When Y2Ga3 (Cmcm) is calculated with r2SCAN, the computed band-gap energy is 0.00 eV. When VReBr2Cl4 (C2/m) is calculated with r²SCAN+U, the computed band-gap energy is 1.01 eV. When Ca2Hg2FeO5 (R-3m, No. 166) is calculated with PBEsol, the computed band-gap energy is 0.00 eV. We ran r²SCAN+rVV10 on Cs2CuVS4 (C2/c) and found that its computed band-gap energy is 1.38 eV. We ran HSE06 on Bi2Ti4O11 (C2/m) and found that its computed band-gap energy is 3.53 eV. Experimentally, Bi2Ti4O11 (monoclinic, C2/c) has an optical gap of 3.24 eV (powder, UV-Vis diffuse reflectance). When brownmillerite Ca2Al2O5 is calculated with HSE06, the computed band-gap energy is 5.31 eV. We ran HSE06 on Ba2CdO2S (R3m) and found that its computed band-gap energy is 3.45 eV. When AgLaSe (P4/nmm, No. 129) is calculated with HSE06, the computed band-gap energy is 0.00 eV. We ran HSE06 on LuS2 (P2_1/c, No. 14) and found that its computed band-gap energy is 1.23 eV. We ran r²SCAN+U on Ni5Pt2O10 (C2/m, No. 12) and found that its computed band-gap energy is 1.13 eV. We ran r2SCAN on Ra2SiO4 (C2/m, No. 12) and found that its computed band-gap energy is 4.46 eV. When TlAgI2 (I4/mcm, No. 140) is calculated with HSE06, the computed band-gap energy is 2.17 eV. We ran HSE06 on CsLuInF7 (Amm2, No. 38) and found that its computed band-gap energy is 6.97 eV. When Ba3MgTiSiO8 (Cm, No. 8) is calculated with r²SCANh, the computed band-gap energy is 6.07 eV. When Al(CO3)F (P-62c, No. 190) is calculated with HSE06, the computed band-gap energy is 8.19 eV. We ran HSE06 on BaTiO3 (C222_1, No. 20) and found that its computed band-gap energy is 3.58 eV. Experiment gives BaTiO3 (perovskite, P4mm) a band gap of 3.3 eV (approximate). We ran r²SCAN0 on cubic perovskite CsCaF3 (Pm-3m, No. 221) and found that its computed band-gap energy is 10.57 eV. We ran HSEsol on rock salt CaS and found that its computed band-gap energy is 3.24 eV. In the lab, it shows a band gap of 4.41 eV. When Rb2CrO3 (C2/c, No. 15) is calculated with HSE06, the computed band-gap energy is 3.50 eV. When Sc4N2S3 (C2/c) is calculated with DD-r²SCANH, the computed band-gap energy is 2.45 eV. We ran r²SCANh on LaGaN2 (I-42d, No. 122) and found that its computed band-gap energy is 2.98 eV. When K3SiTe3 (C2/m, No. 12) is calculated with HSE06, the computed band-gap energy is 2.60 eV. When Rb2AgF5 (F222, No. 22) is calculated with r2SCAN, the computed band-gap energy is 0.86 eV. We ran DD-r²SCANH on MgBe2H6 (C2, No. 5) and found that its computed band-gap energy is 7.94 eV.